Calculated properties

Within DFT (PBEsol), AuCdGe8 (space group Cmmm) is found to have a formation energy from the elements of 0.2 eV per atom.
Within HSE06@PBE, tetragonal LaOF (space group P4/nmm) is found to have a calculated minimum direct band gap of 7.078 eV.
Within rVV10+U, BiCuF₄ (space group Cmmm) is found to have a calculated energy band gap of 0.9 eV.
Zr3C2 (space group P63/mmc) was studied in DFT (r2SCAN), where its calculated energy band gap equals 0.0 eV.
AlYSc₂O₆ (space group P6̄m2) was studied in DFT (PBEsol), where its calculated minimum direct band gap equals 3.449 eV.
Within DFT (PBEsol), Co₂CuLiO₄ (space group C2/m) is found to have an average electron effective mass of 0.66 m₀.
Within PET-MAD-S 1.6 (machine-learned potential), 27R-SiC (space group R3m) ([112̄0] axis strained uniaxially by -0.8%) is found to have an elastic strain energy of 0.893 meV atom⁻¹ and a uniaxial stress (+ tensile, − compressive) of -3.466 GPa.
Within DFT (PBEsol), SnGe5S6 (space group Pm) is found to have a formation energy from the elements of -0.3 eV per atom.
Within DFT (r2SCAN), WSe₃ (space group P4/ncc) is found to have a density of 5.806 g/cm3, a mean nearest-neighbour (NN) spacing of 2.350 angstrom, a lattice constant a of 6.193 angstrom, a c-axis length of 12.55 angstrom and a d_avg (Se site to first-shell neighbours) of 2.416 angstrom.
Ni₈FeMn₇ (space group Fmmm) ([100] axis strained uniaxially by -0.5%) was studied in DFT (PBE), where its D(E) averaged from about 0.4 eV below to about 0.4 eV above EF equals 0.810 states/eV per atom, its spin polarisation in the vicinity of the Fermi level equals -48.71 %, its highest spin moment of any atom equals 3.459 μB, its elastic strain energy equals 0.034 meV atom⁻¹ and its uniaxial stress (+ tensile, − compressive) equals -0.282 GPa.
Within PBE0, MoW₂Si₆ (space group C222) ((001) biaxial strain, ε = -0.5%) (remark: doubtful: it includes the strain energy of another functional's geometry) is found to have an elastic strain energy of 0.280 meV atom⁻¹.
Within rev-vdW-DF2, ordered Sn₀.₇₅Ge₀.₂₅O (space group Cm) (at 2 GPa) is found to have a lattice constant a of 4.873 angstrom, a cell parameter along the b axis of 4.643 angstrom, a c-axis length of 11.40 angstrom, a density of 6.344 g/cm3, a mean nearest-neighbour (NN) spacing of 2.072 angstrom and a shortest Ge–neighbor distance in the first coordination shell of 1.926 angstrom.